First-principles data

* cubic PtZnIn [No. 216]: r²SCAN absorption of a small sphere in water (400 to 700 nm) 29 μm²/μm³, absorption of a small sphere in water (700 to 1350 nm) 2.1 μm²/μm³